Computed values

Within DFT-r2SCAN, La2Pd4Zn3Ge (P-4m2) is found to have a spectral width of the hyperbolic regime of 0.00 eV and a ⟨ε2^inter⟩ (800–2500 nm) of 42.